{"compound": "Rb2NpO4(O2)", "space_group": "Immm, #71", "method": "HSE06", "magnitude of the largest O magnetic moment within atomic spheres [μ_B]": 0.32}